Task: estimate the r2SCAN meta-GGA result for LiBiTi2O6 (space group R3) (+2% biaxial strain parallel to (0001)) (remark: doubtful).
Answer: electron band mass 1.09 m_e

Q: What does r2SCAN meta-GGA give for ordered In0.75Ga0.25P0.75Sb0.25 (space group Pmm2) (remark: doubtful: the gap is so narrow that the bands may be inverted)?
A: The electron band mass is 0.06 m_e.

Task: estimate the AM05 result for SrLuCuS3 (space group Cmcm).
Answer: electron band mass 0.57 m_e

Task: estimate the r2SCAN meta-GGA result for LiLa2FeO6 (space group R-3) (-1.2% biaxial strain in the (0001) plane).
Answer: electron band mass 1.43 m_e